First-principles data

BeCd₃Se₂Te₂ (Pmm2, orthorhombic), on the lattice of BeZn3Se2Te2 by TASK => theoretical band gap 2.45 eV
MnRh4Au (P-1) by DFT-PBEsol => theoretical band gap 0.00 eV
Co₄Si₃Zn (R3, rhombohedral), -1.6% biaxial strain in the (0001) plane by PBEsol+DMFT => theoretical band gap 0.00 eV
wolframite InNbO₄, +1.5% uniaxial strain along [010] by DFT-HSE06 => theoretical band gap 4.80 eV
Pb₇S₆Se₂Sn (C2/m, monoclinic), -0.5% biaxial strain in the (100) plane by DFT-HSE06 => theoretical band gap 0.60 eV
MnP-type GePd, at 2.5 GPa by MS2 => theoretical band gap 0.00 eV
F₆Na₂Ti (P-31m, trigonal), on the lattice of Ag2TiF6 by DFT-HSE06 => theoretical band gap 7.00 eV
C₇H₁₁NO₄ (P2₁, monoclinic) by r²SCAN+rVV10 => theoretical band gap 5.08 eV
Bi₂CoFeO₈ (Cmmm, orthorhombic), at 3 GPa by LAK => theoretical band gap 0.00 eV
MnNiSi (P63/mmc), at 3 GPa by HISS => theoretical band gap 0.00 eV
Nb₂Os₃Sn₂ (R3m, rhombohedral) by DFT-HSE06 => theoretical band gap 0.71 eV
CoFeMn (Pnma, orthorhombic), +2% uniaxial strain along [010], other dimensions held by DFT-HSE06 => theoretical band gap 0.00 eV